Simulation summary

compound & functional & remark & upper limit to log₁₀ k at 100 °C (high-pressure limit, k in cm³ molecule⁻¹ s⁻¹) & upper limit to log₁₀ k at 200 °C (high-pressure limit, k in cm³ molecule⁻¹ s⁻¹) & upper limit to log₁₀ k at 300 °C (high-pressure limit, k in cm³ molecule⁻¹ s⁻¹) & upper limit to log₁₀ k at 400 °C (high-pressure limit, k in cm³ molecule⁻¹ s⁻¹) \\
\hline
gas-phase ligand-exchange reaction TiH$_3$I + AlH$_3$ → TiH$_4$ + AlH$_2$I & collision-limit rate theory on PW6B95-D3(BJ)//ωB97X-D3(BJ) & not checked against measurements; no saddle was found, and the real rate may be far lower; the pair may be trapped as a complex & -16.3 & -14.9 & -13.9 & -13.2 \\
the gas-phase protolysis HfH3I + H2 → HfH4 + HI & collision-limit rate theory on PW6B95-D3(BJ)//ωB97X-D3(BJ) & the same calculation in ωB97M-V missed its lab check on rates; no saddle was found, and the real rate may be far lower & -36.4 & -30.6 & -26.9 & -24.2 \\